Compound & Space group & System & Theory & Remark & Result \\
\hline
distorted, bare (100) slab of cubic TaN & - & C atom (bonded to 3 H and C; one of 3 alike) of intact adsorbed GaEt3, coverage 0.65 per nm² & PBEsol ΔSCF on r²SCAN+rVV10 geometries & its lab check passed, but had no case like this; the thin slab distorts; the surface is metastable, as it has a lower form; the slab is probably too thin, so it may be 0.4 eV off & C 1s core-level binding energy relative to E_F (calibrated against one experimental peak) 285.32 eV \\
β-Si₃N₄(101̄0) surface terminated with 4.5 NH₂ and 4.5 NH per nm² & - & band of the antisymmetric C-H stretch of CH3 bonded to N (the highest in wavenumber of 3 such; 5 modes per cell) at the reacting site after the step N-H* + Hf(NMe2)4 → N-Hf(NMe2)3* + HNMe2, 1.3 nm² cell & r²SCAN+rVV10 & the product may have lower forms & mean length of the bonds involved in the stretch 1.096 angstrom; bond-projected interatomic force constant in Cartesian coordinates 28.9 eV/Å² \\
NbSi2 & P6222 & Be on Nb's site, rich limits set by the pure elements or spontaneous vacancies, ignoring other compounds & optB86b-vdW on r²SCAN geometries & not checked against measurements & defect formation energy of dissolved Be, Nb-rich chemical potentials, bulk Be reference 3.63 eV; defect formation energy of dissolved Be, Si-rich chemical potentials, bulk Be reference 2.03 eV \\
Cu & Fm-3m & solute Pd on the (111) surface, unreconstructed, with the B step (close-packed, with a triangular microfacet), on the vicinal (332) surface with terraces 11.7 Å wide, one Pd per 7.6 Å of step, with Pd in place of a top-layer Cu atom at the step's foot & DFT (PBEsol) & converged only to about 0.04 eV & work-function shift Δφ with respect to the clean surface 0.03 eV \\
C (carbon) & Fd3̄m & substitutional Hf, in its lowest form at each charge & DD-r²SCAN & - & relaxation volume of the defect with charge 0 15.8 Å^3; biaxial strain coefficient of the formation energy, (001) plane, tensile strain positive, charge state q = 0 -826 meV/%; strain derivative of the defect formation energy for uniaxial stress along [110] (tensile strain positive), charge state 0, minimum over defect orientations -533 meV/%; strain sensitivity of the defect formation energy under [110] uniaxial tensile stress, signed maximum over orientations (q = 0) -285 meV/% \\
the aqueous cleavage of the Si-O bond of Si(OH)3-OSi(NH2)3 (a cluster model of silicon oxynitride) by HF2⁻ & - & 3 further explicit waters, etchant at 1 mol/L, associative path & ωB97M-V/SMD//B3LYP-D4 & this method missed its lab check & electronic energy change on forming the reactant complex from the isolated reactants -89.0 kJ/mol; electronic energy of the first saddle point (Si–F bond formation) measured from the separated reactants -48.5 kJ/mol; electronic energy of the adduct intermediate relative to the separated reactants -73.0 kJ/mol; electronic energy change from the isolated reactants to transition state 2 (Si-O bond dissociation) -49.2 kJ/mol; product complex (PC) electronic energy relative to infinitely separated reactants -64.0 kJ/mol \\
SiC (carborundum) & P6₃mc & substitutional Al on the Si site at the Si-core 90° Shockley partial in the basal plane, 4H polytype, Burgers vector 1/3⟨1-100⟩, line along ⟨11-20⟩, glide plane (0001), core structure: glide set, with the single-period reconstruction, one defect per 12.3 Å of line & HSE06 on r²SCAN geometries & the same calculation in r2SCAN missed its lab check in Si & E_b to the dislocation (q = -1, E_b > 0 attractive) 0.47 eV \\
gaseous Mo(N(CH3)2)3(HCOO) & - & - & PBE0-D3(BJ)//ωB97X-D3(BJ) & - & ΔE_ST (triplet minus singlet) 3.4 kJ/mol \\